Simulation summary

- GdCo2B2 (space group I4/mmm), (101) surface, 9.9 Å film: PBEsol+U (remark: doubtful: it includes the strain energy of another functional's geometry) surface energy 2.7 J/m2
- CrB-type scandium monosilicide, (100) face, slab thickness = 7.9 Å: DFT-LDA work function 4.1 eV
- Sr-Ca-Pb compound SrCaPb (space group Pnma, #62), In-on-Pb substitution, on 1 of 8 sublattice sites: DFT (PBEsol) (remark: doubtful: the moment doesn't fit the electron count, so bands are partly filled on this k-mesh) calculated gap between filled and empty levels 0.000 eV
- AlCu2InPt2Ti2 (space group P-4m2, #115), Hf-on-Ti substitution (14-fold site), on 1 of 8 sublattice sites: HSE06 hybrid DFT substitution energy -0.3 eV